Calculated properties

RPBE predicts that SnGe2N4 (space group P21/m) (remark: doubtful: it includes the strain energy of another functional's geometry) has a ΔE_mix vs. P63/m Sn3N4 and P63/m Ge3N4 of 31.61 meV per atom.